DFT results

tetragonal Rb2Ca2SbBi [P4mm, tetragonal] by rev-vdW-DF2 → formation energy from the elements -0.79 eV/atom
zinc-blende CdS [F-43m], +0.5% biaxial strain in the (110) plane by r²SCAN-L → E_strained − E_unstrained 0.301 meV atom⁻¹, mean in-plane stress σ∥ (positive = tensile) 0.419 GPa
cubic silicon [Ia-3, cubic], +2.4% uniaxial strain along [111], other dimensions held by r2SCAN meta-GGA → average nearest-neighbour interatomic distance 2.324 Å, shortest bond length from Si to its first coordination sphere 2.322 Å, distance from Si to its farthest first-shell neighbor 2.423 Å
trigonal ordered Sr0.5Ca0.5AuP [P-3m1, trigonal], on the lattice of SrCaAg2P2 by M05-2X → theoretical bandgap 2.00 eV
hexagonal RuTaNbC [P-6m2, hexagonal] by PET-OMAD-S (machine-learned potential) → formation energy from the elements -0.42 eV/atom
monoclinic ordered Hf0.5Ti0.5Se2 [C2/c, monoclinic] by SevenNet-l3i5 (machine-learned potential) (remark: doubtful: it includes the strain energy of another functional's geometry) → formation energy from the elements -1.22 eV/atom
tetragonal Au2IrHf [P4/mmm, tetragonal] by r2SCAN meta-GGA → electronic density of states near the Fermi level (within about 0.2 eV) 0.645 states/eV per atom, average vF 3.636 10⁵ m/s, unscreened plasma energy averaged over polarisation directions 4.146 eV, basal-plane Drude plasma energy ħω_p 4.645 eV, c-axis Drude plasma frequency 2.902 eV, ⟨ρλ⟩ (orientational average) 13.03 10⁻¹⁶ Ω m²
CdI2-type titanium ditelluride, +1.5% uniaxial strain along [1-100] by HSE06+D3(BJ) → electronic density of states near the Fermi level (within about 0.2 eV) 0.321 states/eV per atom, average vF 5.238 10⁵ m/s, E_strained − E_unstrained 1.670 meV atom⁻¹, longitudinal stress in uniaxial tension (+) or compression (−) 1.457 GPa
Lu3Zr2N4 [P-3m1], on the lattice of Y3Zr2N4 by HSE06 hybrid DFT → electronic density of states near the Fermi level (within about 0.2 eV) 0.329 states/eV per atom
Mg4Sc4ZnCu [Cmmm] by SevenNet-l3i5 (machine-learned potential) (remark: doubtful: it relaxed to a cell whose proportions differ from the given one's by over 8%) → frequency of the lowest Γ-point optical mode (negative values denote imaginary frequencies) 68.79 cm^-1
hexagonal Pt2Nb [P6/mmm, hexagonal], at 12 GPa by r2SCAN meta-GGA → electronic density of states near the Fermi level (within about 0.2 eV) 1.104 states/eV per atom, average vF 4.567 10⁵ m/s
2H-tungsten telluride by evGW@r²SCAN → theoretical minimum direct energy gap 1.423 eV
orthorhombic CuCaC2 [Amm2, orthorhombic] by MACE-MPA-0 (machine-learned potential) → shear modulus (VRH average) 47.67 GPa, modulus of elasticity (Hill average) 118.7 GPa, Poisson's ratio (Voigt–Reuss–Hill average) 0.245, vL (polycrystal) 5.968 km/s, polycrystalline transverse sound velocity 3.469 km/s, elastic Debye temperature θD 482.7 K
orthorhombic TiLi2K2Se4 [C222, orthorhombic] by AM05 → V/N 27.5 Å3/atom
tetragonal Al4CuIr2Ru [P4mm, tetragonal] by DFT-LDA → electronic density of states near the Fermi level (within about 0.2 eV) 0.237 states/eV per atom
tetragonal AgNi5 [P4/mmm, tetragonal] by DFT (PBEsol) (remark: without LO-TO splitting) → highest-frequency Γ mode without LO–TO splitting 288 cm^-1